DFT results

## Zr2TiN3 (space group P-3m1, trigonal), neutral titanium vacancy (VTi), 24-atom supercell
DFT (PBEsol) results
mean outward relaxation of the nearest neighbours around the defect: 0.100 Å
maximum atomic displacement in the host lattice: 0.100 Å

## Mg3NH3 (space group Pm-3m, cubic), neutral nitrogen vacancy (VN), 56-atom supercell
DFT (PBEsol) results
mean outward relaxation of the nearest neighbours around the defect: 0.024 Å
maximum atomic displacement in the host lattice: 0.043 Å

## Mg2GeSiN4 (space group Pc, monoclinic), neutral nitrogen vacancy (VN) (site 3 of 4), 32-atom supercell
DFT (PBE) results
mean outward relaxation of the nearest neighbours around the defect: -0.033 Å
maximum atomic displacement in the host lattice: 0.126 Å

## Cd2SeTe (space group P-4m2, tetragonal), neutral cadmium-on-tellurium antisite (CdTe), 32-atom supercell
DFT (PBEsol) results
mean outward relaxation of the nearest neighbours around the defect: -0.136 Å
maximum atomic displacement in the host lattice: 0.780 Å

## rock-salt NiO, neutral oxygen vacancy (VO), 32-atom supercell
DFT (PBE) results
remark: doubtful
mean outward relaxation of the nearest neighbours around the defect: -0.162 Å
maximum atomic displacement in the host lattice: 0.162 Å

## OsRuAs4 (space group P2/m, monoclinic), neutral arsenic vacancy (VAs) (next to 1 As, 1 Os and 2 Ru), 24-atom supercell
DFT (PBE) results
mean outward relaxation of the nearest neighbours around the defect: 0.170 Å
maximum atomic displacement in the host lattice: 0.283 Å

## In2Al2PAs3 (space group R3m, rhombohedral), neutral phosphorus-on-aluminum antisite (PAl) (next to 1 As and 3 P), 32-atom supercell
DFT (PBEsol) results
mean outward relaxation of the nearest neighbours around the defect: 0.004 Å
maximum atomic displacement in the host lattice: 0.177 Å

## Pb5S2Se3 (space group C2/m, monoclinic), neutral lead-on-selenium antisite (PbSe) (site 1 of 2), 30-atom supercell
DFT (r2SCAN) results
mean outward relaxation of the nearest neighbours around the defect: 0.052 Å
maximum atomic displacement in the host lattice: 0.128 Å

## cubic Ti3Sb, neutral titanium-on-antimony antisite (TiSb), 32-atom supercell
DFT (r2SCAN) results
mean outward relaxation of the nearest neighbours around the defect: -0.082 Å
maximum atomic displacement in the host lattice: 0.092 Å

## InCu7O4 (space group P2/m, monoclinic), neutral oxygen vacancy (VO) (3-fold site), 24-atom supercell
DFT (PBEsol) results
mean outward relaxation of the nearest neighbours around the defect: -0.208 Å
maximum atomic displacement in the host lattice: 0.550 Å

## BaCdAlSi2 (space group P3m1, trigonal), neutral cadmium vacancy (VCd), 30-atom supercell
DFT (PBE) results
mean outward relaxation of the nearest neighbours around the defect: -1.069 Å
maximum atomic displacement in the host lattice: 1.190 Å

## Ti2NbMoN4 (space group P-3m1, trigonal), neutral molybdenum-on-niobium antisite (MoNb), 32-atom supercell
DFT (r2SCAN) results
mean outward relaxation of the nearest neighbours around the defect: -0.014 Å
maximum atomic displacement in the host lattice: 0.019 Å